First-principles data

We ran r2SCAN meta-GGA on ordered Ge0.125Si0.875 (Cm) and found that its volume is 20.4 Å³ per atom.